{"compound": "Al1 Ga1 In1 N3", "space_group": "Cm, #8", "system": "+1.5% (001) biaxial strain", "method": "PET-OMat-S+D3(BJ) (machine-learned potential)", "volume [Å³/atom]": 12.7}
{"compound": "Hf1 S1 Se1", "system": "nanosheet, under an in-plane biaxial strain of +0.5%", "method": "DFT-LDA", "remark": "doubtful", "electron affinity [eV]": 5.23}
{"compound": "rock-salt SnP", "method": "DFT (PBEsol)", "volume [Å³/atom]": 21.0}
{"compound": "CuAu-ordered Ga2PAs", "space_group": "P-4m2, #115", "method": "PBEsol+D3(BJ)+SOC", "hole mass (harmonic mean over directions) [m_e]": 0.174}
{"compound": "Hf3 N8 Si3", "space_group": "P-6, #174", "method": "HSE06@PBE", "calculated band gap [eV]": 3.56}
{"compound": "Cd3 S5 Se1 Zn3", "space_group": "P3m1, #156", "system": "+3% [11-20] uniaxial strain, lateral dimensions fixed", "method": "DFT-LDA", "hole mass (harmonic mean over directions) [m_e]": 0.295, "energy relative to the unstrained cell [meV/atom]": 6.008, "uniaxial stress, positive in tension [GPa]": 2.870}
{"compound": "Sc2GaN3", "space_group": "P-6m2", "system": "P3m1 order with 33% unlike pairs", "method": "DFT (PBE)", "energy relative to the P3m1 order with 17% unlike pairs [meV/atom]": 12.61}
{"compound": "Ba2 Fe1 O6 Ta1", "space_group": "P4/mmm, #123", "system": "FM state", "method": "DFT (PBE)", "calculated band gap [eV]": 0.00}
{"compound": "Mg1 O1", "space_group": "P42/mnm, #136", "system": "lattice fixed to that of ZnO", "method": "HSE06 hybrid DFT", "calculated band gap [eV]": 5.30, "observed": "unstrained Mg1 O1 (Fm-3m): band gap 7.8 eV (direct)"}
{"compound": "C1 Fe4 Pb1 Ti2", "space_group": "R-3m, #166", "method": "DFT (PBE)", "density of states within about 0.2 eV of the Fermi level [states/eV per atom]": 0.912, "spin polarisation near the Fermi level [%]": -37.20, "largest spin moment on one atom [μB]": 0.972}
{"compound": "Ge3 Si13", "space_group": "Cm, #8", "system": "+1.6% biaxial (001) strain at constant perpendicular cell length", "method": "GLLB-SC", "hole mass (harmonic mean over directions) [m_e]": 0.206}
{"compound": "wurtzite AlP", "space_group": "P63mc, #186", "system": "under 1.5 GPa", "method": "r2SCAN+D3(BJ)", "remark": "without LO-TO splitting", "top optical phonon [cm-1]": 453}